First-principles data

Q: What does r2SCAN+rVV10 give for tetragonal GaInMg2 [P4/mmm, tetragonal]?
A: The volume is 20.4 Å³/atom.

Q: What does PBEsol give for orthorhombic GeO2SiSr6 [Imm2, orthorhombic]?
A: The volume is 24.9 Å³/atom.

Task: estimate the PBEsol result for triclinic Cr2MnSe4 [P-1, triclinic] ((001)-plane biaxial strain: -1%).
Answer: volume 18.3 Å³/atom

Task: estimate the HSE06+D3(BJ) result for In2Sb2S3Se3 [R3m] (-2% biaxial strain in the (0001) plane).
Answer: volume 23.1 Å³/atom

Task: estimate the r2SCAN result for monoclinic HfSi2Ti2Zr [Cm, monoclinic].
Answer: volume 17.3 Å³/atom

Q: What does LDA give for tetragonal BInSb2 [P-4m2, tetragonal] (-1.6% axial strain in the [001] direction)?
A: The volume is 24.3 Å³/atom.

Task: estimate the PBEsol result for monoclinic Cd2Li2Rb2S3Se [C2, monoclinic].
Answer: volume 24.2 Å³/atom

Q: What does PBEsol give for rhombohedral Ag2BaPd [R-3m, rhombohedral]?
A: The volume is 25.0 Å³/atom.